Q: What does GGA-PBEsol give for ZrIr (space group Pmma, No. 51)?
A: The real part of the complex refractive index at 193 nm is 1.648 and the imaginary part of the refractive index at 193 nm is 2.603.

Task: estimate the GGA-PBEsol result for Mg$_2$Y$_3$ (space group P4/mmm, No. 123) (1.5 GPa) (remark: doubtful).
Answer: real part of the complex refractive index at 193 nm 1.209

Task: estimate the HSE06 hybrid DFT result for spinel nickel orthogermanate (7.5 GPa) (remark: doubtful: two programs disagree under PBEsol).
Answer: real part of the complex refractive index at 193 nm 2.114

Q: What does HSE06 hybrid DFT give for Sr$_2$HfPtO$_6$ (space group Fm$\bar{3}$m, No. 225) (10 GPa) (remark: doubtful: two programs disagree under PBEsol)?
A: The real part of the complex refractive index at 193 nm is 2.680 and the imaginary part of the refractive index at 193 nm is 0.342.

Task: estimate the r2SCAN meta-GGA result for alpha-tellurium(IV) oxide ((001) plane strained biaxially by +3%) (remark: doubtful: two programs disagree under PBEsol).
Answer: real part of the complex refractive index at 193 nm 1.815 and imaginary part of the refractive index at 193 nm 1.387
In experiments on unstrained TeO2 (P41212), the refractive index is 2.26 (at 633 nm).

Task: estimate the GGA-PBEsol result for K2CaPbI6 (space group Fm-3m).
Answer: real part of the complex refractive index at 193 nm 1.427, imaginary part of the refractive index at 193 nm 1.446, zero-frequency electronic refractive index (directional average) 2.003 and Δn (n$_e$ − n$_o$) 0.000

Q: What does GGA-PBEsol give for MgAg$_3$ (space group Pmmn, No. 59) (remark: doubtful: two programs disagree under PBEsol)?
A: The real part of the complex refractive index at 193 nm is 0.867.

Task: estimate the GGA-PBEsol result for lead metastannate (space group R3c, No. 161) (remark: doubtful).
Answer: real part of the complex refractive index at 193 nm 2.166

Task: estimate the GGA-PBEsol result for Mo$_2$Cu$_3$ (space group P4/nmm, No. 129).
Answer: real part of the complex refractive index at 193 nm 1.000

Q: What does r2SCAN meta-GGA give for MgHg$_5$SeTe$_5$ (space group P3m1, No. 156) ([1$\bar{1}$00] axis strained uniaxially by -1.5%)?
A: The real part of the complex refractive index at 193 nm is 1.700 and the imaginary part of the refractive index at 193 nm is 2.095.

Q: What does GGA-PBEsol give for CsKSe (space group P4/nmm, No. 129)?
A: The real part of the complex refractive index at 193 nm is 1.056, the imaginary part of the refractive index at 193 nm is 0.928, the zero-frequency electronic refractive index (directional average) is 1.979 and the Δn (n$_e$ − n$_o$) is 0.054.

Task: estimate the r2SCAN meta-GGA result for palladium ditelluride (space group Pa$\bar{3}$, No. 205) (4 GPa) (remark: doubtful: two programs disagree under PBEsol).
Answer: real part of the complex refractive index at 193 nm 1.634

Task: estimate the rSCAN result for ordered Sn$_{0.5}$Si$_{0.5}$C$_3$ (space group Amm2, No. 38) ([010] axis strained uniaxially by +2%).
Answer: real part of the complex refractive index at 193 nm 1.006 and imaginary part of the refractive index at 193 nm 0.929

Q: What does GGA-PBEsol give for NaClF$_6$ (space group R$\bar{3}$, No. 148) (remark: doubtful: two programs disagree under PBEsol)?
A: The real part of the complex refractive index at 193 nm is 2.589 and the imaginary part of the refractive index at 193 nm is 1.280.

Task: estimate the r2SCAN+D3(BJ) result for hafnium triselenide (space group P2$_1$/m, No. 11) ((001) plane strained biaxially by -3%).
Answer: real part of the complex refractive index at 193 nm 2.050 and imaginary part of the refractive index at 193 nm 2.279

Task: estimate the GGA-PBEsol result for AgBC$_4$As$_4$ (space group P$\bar{4}$3m, No. 215).
Answer: real part of the complex refractive index at 193 nm 1.485, imaginary part of the refractive index at 193 nm 0.951, zero-frequency electronic refractive index (directional average) 2.036 and Δn (n$_e$ − n$_o$) 0.000

Task: estimate the SG4 result for Sr$_2$SH$_2$ (space group P$\bar{3}$m1, No. 164).
Answer: real part of the complex refractive index at 193 nm 2.094, imaginary part of the refractive index at 193 nm 1.442, zero-frequency electronic refractive index (directional average) 2.071 and Δn (n$_e$ − n$_o$) 0.007

Task: estimate the GGA-PBEsol result for KMgIrCl$_6$ (space group P312, No. 149).
Answer: real part of the complex refractive index at 193 nm 1.712, imaginary part of the refractive index at 193 nm 0.949, zero-frequency electronic refractive index (directional average) 1.768 and Δn (n$_e$ − n$_o$) -0.181

Q: What does GGA-PBEsol give for ordered Nb$_{0.375}$Ta$_{0.625}$ (space group P4/mmm, No. 123)?
A: The real part of the complex refractive index at 193 nm is 1.000 and the imaginary part of the refractive index at 193 nm is 2.971.

Q: What does r2SCAN meta-GGA give for AuAgCu6In4 (space group P3m1) (remark: doubtful: two programs disagree under PBEsol)?
A: The real part of the complex refractive index at 193 nm is 1.012.

Q: What does GGA-PBEsol give for Be$_6$CdHgSe$_8$ (space group F$\bar{4}$3m, No. 216)?
A: The real part of the complex refractive index at 193 nm is 2.386, the imaginary part of the refractive index at 193 nm is 2.535, the zero-frequency electronic refractive index (directional average) is 2.657 and the Δn (n$_e$ − n$_o$) is 0.000.

Task: estimate the GGA-PBEsol result for corundum-type divanadium trioxide ((11$\bar{2}$0) plane strained biaxially by +1%) (remark: doubtful).
Answer: real part of the complex refractive index at 193 nm 2.392

Q: What does GGA-PBEsol give for CdPbSeTe (space group P4/nmm) (at 4 GPa)?
A: The real part of the complex refractive index at 193 nm is 1.223 and the imaginary part of the refractive index at 193 nm is 1.808.

Q: What does rev-vdW-DF2 give for NbMoS4 (space group P2/m)?
A: The real part of the complex refractive index at 193 nm is 1.606 and the imaginary part of the refractive index at 193 nm is 1.969.

Task: estimate the r2SCAN meta-GGA result for MgPb$_3$Se$_2$Te$_2$ (space group Cmm2, No. 35) (remark: doubtful).
Answer: real part of the complex refractive index at 193 nm 1.376

Task: estimate the GGA-PBEsol result for Fr$_2$KInCl$_6$ (space group Fm$\bar{3}$m, No. 225).
Answer: real part of the complex refractive index at 193 nm 2.770, imaginary part of the refractive index at 193 nm 0.666, zero-frequency electronic refractive index (directional average) 1.694 and Δn (n$_e$ − n$_o$) 0.000

Task: estimate the HSE06 hybrid DFT result for K2HfHF5 (space group Amm2) (at 16 GPa) (remark: doubtful: two programs disagree under PBEsol).
Answer: real part of the complex refractive index at 193 nm 1.772

Task: estimate the mBJ result for ordered Ga$_{0.8}$Al$_{0.2}$P (space group I$\bar{4}$m2, No. 119) (6 GPa) (remark: doubtful).
Answer: real part of the complex refractive index at 193 nm 2.107

Q: What does GGA-PBEsol give for CaPO$_3$ (space group R$\bar{3}$, No. 148)?
A: The real part of the complex refractive index at 193 nm is 2.278, the imaginary part of the refractive index at 193 nm is 0.606, the zero-frequency electronic refractive index (directional average) is 2.389 and the Δn (n$_e$ − n$_o$) is -0.069.

Task: estimate the r2SCAN meta-GGA result for Mg$_4$RhPd$_2$Ag (space group R$\bar{3}$m, No. 166) (remark: doubtful: two programs disagree under PBEsol).
Answer: real part of the complex refractive index at 193 nm 1.016

Task: estimate the GGA-PBEsol result for SbScO3 (space group R3m).
Answer: real part of the complex refractive index at 193 nm 1.834, imaginary part of the refractive index at 193 nm 1.502, zero-frequency electronic refractive index (directional average) 2.207 and Δn (n$_e$ − n$_o$) -0.132

Task: estimate the HSE06 hybrid DFT result for Hf$_2$N$_2$Se (space group Immm, No. 71) (remark: doubtful: two programs disagree under PBEsol).
Answer: real part of the complex refractive index at 193 nm 1.872